crystal; symmetry; system; method; remark; result
reaction Ir(C2H4)2(acac)* + O* → Ir(CH3C(O)CHC(CH2)O)(C2H4)2* + OH* on Ir(100); -; acac: acetylacetonate; RPBE//rev-vdW-DF2; "this method puts whole depositions too far uphill; a bond is so stretched that an adsorbate may be little more than its pieces"; energy of reaction with all species adsorbed separately -0.99 eV
amorphous phase of As2Se3; -; reaction As-Se + NH3 → As-NH2 + H-Se of one molecule with one As-Se bond, for the bond that gave the lowest TS in the search; PBE0-D3(BJ) on r2SCAN+rVV10 geometries; "barely checked against measurements; a learned potential made the glass; probably about 0.2 eV too low, to judge by coupled cluster on molecules"; E_a (from the molecule's lowest state next to the bond) 0.97 eV
N absorbed interstitially just beneath the RhAl(110) surface with Al/Rh termination; -; weakest-bound of 4 N_ads per cell (5.3 nm⁻²) taken to its lowest-energy site with depth between 2.15 and 4.3 Å, the rest remaining N_ads; BEEF-vdW on rescaled rev-vdW-DF2 geometries; "the same calculation in rev-vdW-DF2 missed its lab check on pure metals; reference state: metastable, as a structure with two adatoms bonded lies lower"; ΔE vs. N(ads) 2.08 eV
substitutional N on a threefold-coordinated Ge site with three Ge neighbors near the GeO2/Ge(001) interface; -; 1.5 angstroms inside the germanium from interface 2; TASK; "one site in one model; shallow levels aren't counted"; "q(E_F = E_VBM), Ge 0.00 e; stable charge q with the Fermi energy at the bottom of the Ge conduction band -1 e"
zinc blende BAs; -; copper atom occupying a boron lattice site, in its lowest form at each charge; HSE; not checked against measurements; "Ω_rel for q = -2 with E_F at the valence-band maximum 11.6 Å^3; ΔV_rel (q = -2, E_F = E_C) 13.7 Å^3; biaxial strain coefficient of the formation energy ((001) plane, tensile strain positive) in charge state -2, Fermi energy at the valence-band maximum -160 meV/%; dE_f/dε (uniaxial stress ∥ [110], tensile ε > 0, q = -2, E_F = E_VBM) -79 meV/%"
amorphous Ga-Zn oxide (Ga:Zn = 1:2); -; O atom (bonded to 4 Zn at 1.93 to 2.03 Å), defect-free, quenched sample 5; r2SCAN with semicore states; "such values missed their lab check; a learned potential made the glass"; C_Q (e²qQ/h) of ¹⁷O 1.77 MHz
the aqueous cleavage of the Ge-O bond of Ge(OH)3-OGe(OH)3 (a cluster model of GeO2) by OH⁻; -; 4 further explicit waters, etchant at 1 mol/L, associative path; LC-ωPBE-D3(BJ)/SMD//B3LYP-D4; "this method missed its lab check; the change with temperature is unreliable"; log₁₀(k_TST/s⁻¹) per bond (80 °C, [etchant] = 1 M) 7.4
a free-standing (011) film of 8 cation layers cut from polar orthorhombic (Pca21) HfO2; -; polar axis c, at +1.5% biaxial strain, with 1 × (OH⁻ added on the positive face and H⁺ added on the negative face) per 38 Å² cell; HSE06 on r2SCAN+rVV10 geometries; "not checked against measurements; the bare film is only metastable"; ΔE_rxn per pair of charges added to the faces (clean-slab reference, H2O consumed, exothermic if negative) -2.435 eV
gaseous Sn(OAc)2; -; name: bis(acetato)tin; binary-encounter-Bethe (BEB) theory on G0W0 levels//ωB97X-D3(BJ); not checked against measurements; "Maxwellian EII rate coefficient at kT_e = 2 eV 3.7e-16 m³/s; Maxwellian EII rate coefficient at kT_e = 3 eV 3.2e-15 m³/s; Maxwellian EII rate coefficient at kT_e = 5 eV 2.2e-14 m³/s; Maxwellian EII rate coefficient at kT_e = 10 eV 1.2e-13 m³/s"
reaction Ru(cymene)(chd)* → Ru(cyclo[C(CH(CH2)(CH3))CHCHC(CH3)CHCH])(chd)* + H* on Ru(10-15) precovered with 5.9 O per nm²; -; 1.69 nm² cell, chd: 1,3-cyclohexadiene, cymene: p-cymene; harmonic transition-state theory on r2SCAN+rVV10//rev-vdW-DF2; "the same calculation in rev-vdW-DF2 missed its lab check on clean surfaces' barriers; the layer rearranges into a higher form than its reference, and a lower one may exist; an adsorbate's ring lies on the surface, and has nearly left its metal; an adsorbed state may be short-lived; it may split as it lands; the search may have missed a lower arrangement of the layer; may be too fast, as any rise to the separated fragments isn't counted"; "log10(k_1/s⁻¹), forward step, T = 200 °C 7.5; log10(k_1/s⁻¹), forward step, T = 300 °C 8.3; log10(k_1/s⁻¹), forward step, T = 400 °C 8.9"
wurtzite AlN; P63mc; Sb on N's site, charge -1, spin 1/2, about Cs symmetry, nucleus: Al with 4 N at 1.86 to 1.90 Å, 4.92 Å from the atom with the most spin, mean of 2 alike; PBEsol on HSE06 geometries; the isotropic part lacks core polarization; "a_iso(²⁷Al) 48.9 MHz; ²⁷Al anisotropic hyperfine constant b (A∥ = a + 2b) 1.15 MHz"
pristine copper (100) substrate; -; "Cl atom (in Cl4W; bonded to W, and to Cu of the surface; one of 4 alike) of the adsorbed product of the step WCl5 → WCl4* + Cl*, areal coverage of 0.99 per square nanometer"; RPBE ΔSCF on r2SCAN+rVV10 geometries; "not checked against measurements; may be in another magnetic state; the product may have lower forms"; ΔBE(Cl 2p3/2) vs. Cl bonded to H in HCl(g) (adsorbate-free surface work function Φ added) -4.54 eV